First-principles data

| formula | symmetry | functional | result |
|---|---|---|---|
| Co2Ni9Zn | P4/mmm, no. 123 | r²SCAN | unscreened free-electron (Drude) plasma energy 5.99 eV; lowest bare plasma energy over all polarisations 5.58 eV; lowest plasmon frequency 11.26 eV; plasmonic figure of merit −ε′/ε″ at 633 nm 0.53; absorptance averaged over the solar spectrum in the opaque limit 28 %; visible light transmittance of a 10 nm film 18 % |
| LaPd4B | P6/mmm | r²SCAN | shortest Pd–B bond length 2.18 Å; Pd–Pd nearest-neighbor distance 2.74 Å; shortest La–Pd bond length 3.12 Å |